DFT results

Task: estimate the HSE06 result for PbCd2HgSe4 in Fmm2.
Answer: calculated band gap 1.8 eV

Task: estimate the r2SCAN result for WCoGe in Pnma (using the TiCoGe cell parameters).
Answer: calculated band gap 0.0 eV

Task: estimate the r2SCAN result for Ni5TlAs in P4/mmm.
Answer: calculated band gap 0.0 eV

Task: estimate the HSE06 result for LiAgC2N2 in R-3m.
Answer: calculated band gap 3.0 eV

Task: estimate the evGW@r2SCAN result for Na2CO3 in P63/mmc (-1.5% biaxial strain in the (0001) plane, other dimensions held).
Answer: calculated band gap 7.3 eV

Q: What does r2SCAN+rVV10 give for Fe5Ga in C2/m (FM spin arrangement)?
A: The calculated band gap is 0.0 eV.

Task: estimate the PBEsol result for TiZnAl in P63/mmc.
Answer: calculated band gap 0.0 eV

Task: estimate the HSE06 result for Au2InSeS2 in Cc.
Answer: calculated band gap 0.0 eV

Task: estimate the r2SCAN result for SrNiSeO6 in P312.
Answer: calculated band gap 1.5 eV

Q: What does vdW-DF2 give for Zr6SiP2 in P-62m?
A: The calculated band gap is 0.0 eV.

Q: What does r2SCANh give for ilmenite-type CuVO3 in R-3 (uniaxial [0001] strain of +4.5%, laterally clamped)?
A: The calculated band gap is 1.3 eV.

Task: estimate the GW (G0W0@PBEsol) result for KNbSe2 in P63/mmc.
Answer: calculated band gap 1.0 eV

Task: estimate the rSCAN result for Mg2HgCdSe4 in P3m1.
Answer: calculated band gap 1.1 eV

Q: What does HSE06+D3(BJ) give for Nb3TeI7 in P3m1 (uniaxially strained by -0.8% along [11-20])?
A: The calculated band gap is 1.2 eV.

Q: What does PBEsol give for Cu4Sb6N12O in I-43m?
A: The calculated band gap is 0.0 eV.

Q: What does PBEsol give for AgCo4 in I4/m (using the IrCo4 cell parameters)?
A: The calculated band gap is 0.0 eV.